Within DD-PBE0 on HSE06 geometries, interstitial O (Oᵢ) in bixbyite In₂O₃ (Ia3̄, No. 206) (charge -1, spin 1/2, about C1 symmetry, nucleus: In with 7 O at 2.15 to 2.42 Å, 2.15 Å from the atom with the most spin) (remark: this charge is never the stable one; the isotropic part lacks core polarization) is found to have an isotropic ¹¹⁵In hyperfine coupling a of -134 MHz and an axial ¹¹⁵In hyperfine coupling b (A∥ = a + 2b) of -4.38 MHz.

Within PBEsol on HSE06 geometries, Tc on Ga's site in InGaZnO4 (P2/m) (Ga and Zn ordered in rows, charge +3, spin 1/2, about Cs symmetry, nucleus: In with 6 O at 2.11 to 2.37 Å, 3.7 Å from the atom with the most spin, mean of 2 alike) (remark: the isotropic part lacks core polarization) is found to have an isotropic ¹¹⁵In hyperfine coupling a of 17.4 MHz and an axial ¹¹⁵In hyperfine coupling b (A∥ = a + 2b) of 1.41 MHz.